Calculations on the reaction [C2H3O2]* + Mo(NtBu)2(NMe2)2 → NMe2* + [C2H3O2]Mo(NtBu)2(NMe2)* (Mo(NtBu)2(NMe2)2 = bis(tert-butylimido)bis(dimethylamido)molybdenum) at a full inhibitor layer of acetic acid (bound by AcOH → C2H3O2* + ½ H2; 7.4 per nm²), less one molecule per cell, on bare W(110) surface (1.48 nm² cell) with optB88-vdW//r2SCAN+rVV10 (remark: not checked against measurements; from a constrained structure, not a true saddle) yield a transition-state energy relative to the separated reactants of 4.23 eV and an activation energy E_a referenced to the adsorbed state of 5.05 eV. With optB88-vdW//r2SCAN+rVV10, we obtain for the reaction O-H* + Mo(NMe2)4 → O-Mo(NMe2)3* + HNMe2 (Mo(NMe2)4 = tetrakis(dimethylamido)molybdenum) on a-Al2O3 with an OH site density of 7.2 sites/nm² (1.11 nm² cell) (remark: r2SCAN+rVV10 missed its lab check on barriers; a lower path may exist; a structure isn't fully relaxed; one patch of a glass that a learned potential made; the slab has a lower form) a transition-state energy relative to the separated reactants of -1.23 eV. Calculations on the reaction RuO4 → RuO3* + O* at a full inhibitor layer of 1,3-dimethylimidazol-2-ylidene (bound by IMe → C5H7N2* + ½ H2; 3.4 per nm²) on bare Cu(111) (1.48 nm² cell) with r2SCAN+rVV10 (remark: not checked against measurements; the inhibitors move aside, over an unknown barrier) yield a transition-state energy relative to the separated reactants of -2.55 eV, an activation energy E_a referenced to the adsorbed state of 0.87 eV, a transition-state energy difference between the inhibited and uninhibited surfaces (inhibited − uninhibited, each at its best site) of 0.26 eV and a reaction energy before product desorption, relative to the separated reactants of -3.23 eV. With optB88-vdW//r2SCAN+rVV10, we obtain for the reaction MoO2Cl2 → MoO2Cl2* (between the inhibitors) at a full inhibitor layer of hexafluoroacetylacetone (enol) (bound by Hhfac → C5HO2F6* + ½ H2; 2.6 per nm²) on bare Mo(110) (1.54 nm² cell) (remark: not checked against measurements; the inhibitors move aside, over an unknown barrier; the top may be a constrained point on the way into the layer) a transition-state energy relative to the separated reactants of 0.68 eV and an activation energy E_a referenced to the adsorbed state of 1.13 eV. With rev-vdW-DF2//r2SCAN+rVV10, we obtain for the reaction Ru(tmm)(CO)3 → Ru(tmm)(CO)2* + CO (Ru(tmm)(CO)3 = tricarbonyl(trimethylenemethane)ruthenium) at a full inhibitor layer of acetic acid (bound by AcOH + OH* → C2H3O2* + H2O; 0.7 per nm²) on methylated a-SiO2 (SiOCH model) with 2.8 Si-CH3 and 1.4 OH per nm² (1.45 nm² cell) (remark: not checked against measurements; an unconfirmed saddle; one patch of a glass that a learned potential made; the slab may have a lower form) a transition-state energy relative to the separated reactants of 1.28 eV, an activation energy E_a referenced to the adsorbed state of 1.74 eV and a transition-state energy difference between the inhibited and uninhibited surfaces (inhibited − uninhibited, each at its best site) of 0.08 eV. Calculations on the reaction RuCp2 → C10H9Ru* + H* (by C-H scission; RuCp2 = bis(cyclopentadienyl)ruthenium) at a full inhibitor layer of aniline (bound by aniline → C6H6N* + ½ H2; 1.9 per nm²), less one molecule per cell, on bare Ru(0001) surface (1.57 nm² cell) with rev-vdW-DF2//r2SCAN+rVV10 (remark: not checked against measurements) yield a transition-state energy relative to the separated reactants of -1.25 eV, an activation energy E_a referenced to the adsorbed state of 0.80 eV, a transition-state energy difference between the inhibited and uninhibited surfaces (inhibited − uninhibited, each at its best site) of 0.46 eV and a reaction energy before product desorption, relative to the separated reactants of -1.79 eV. With rev-vdW-DF2//r2SCAN+rVV10, we obtain for the reaction Ru(tmm)(CO)3 → Ru(tmm)(CO)2* + CO (Ru(tmm)(CO)3 = tricarbonyl(trimethylenemethane)ruthenium) at a full inhibitor layer of CF3COOH (bound by CF3COOH + NH2* → C2O2F3* + NH3; 3.4 per nm²), less one molecule per cell, on amorphous Si3N4 surface with 4.3 NH2 nm⁻² and 4.3 NH nm⁻² (1.16 nm² cell) (remark: not checked against measurements; an unconfirmed saddle; its edge-sharing tetrahedra may be unusually reactive; one patch of a glass that a learned potential made; the slab has a lower form) a transition-state energy relative to the separated reactants of 1.31 eV, an activation energy E_a referenced to the adsorbed state of 1.91 eV and a transition-state energy difference between the inhibited and uninhibited surfaces (inhibited − uninhibited, each at its best site) of 0.33 eV. Calculations on the reaction O-H* + MoCl5 → O-MoCl4* + HCl at a full inhibitor layer of butanethiol (bound by BuSH + OH* → C4H9S* + H2O; 3.3 per nm²), less one molecule per cell, on a-HfO2 with an OH site density of 6.7 sites/nm² (1.19 nm² cell) with r2SCAN+rVV10 (remark: not checked against measurements; one patch of a glass that a learned potential made) yield a transition-state energy relative to the separated reactants of -1.20 eV. Calculations on the reaction Si-O + H2 → Si-H + H-O of one molecule with one Si-O bond in amorphous SiO2 with one OH group to six Si (modelled as Si36O75H6) (at one 1.64 Å bond picked for a low transition state, with the attacked Si bonded to 4 O, and the leaving O to 2 Si at an angle of 120° to the bond) with PBE0-D3(BJ) on r2SCAN+rVV10 geometries (remark: barely checked against measurements; the glass is a bond-switching model; probably about 0.2 eV too low, to judge by coupled cluster on molecules) yield a transition state energy E_TS (referenced to the free gas and pristine glass) of 2.10 eV and a barrier to reaction from the molecule's energetically most favourable state beside the bond of 2.24 eV. Calculations on the reaction B-C + NH3 → B-NH2 + H-C of one molecule with one B-C bond in amorphous SiBCN with 8% H (modelled as Si28B24N54C8H10) (at one 1.55 Å bond picked as typical, with the attacked B bonded to 2 N and 1 C, and the leaving C to 2 B and 2 Si at angles of 99°, 111° and 118° to the bond) with rev-vdW-DF2 on r2SCAN+rVV10 geometries (remark: barely checked against measurements; the glass is a bond-switching model; this glass's gap and easiest reactions may be those of defects; probably about 0.2 eV too low, to judge by coupled cluster on molecules) yield a transition state energy E_TS (referenced to the free gas and pristine glass) of 1.59 eV.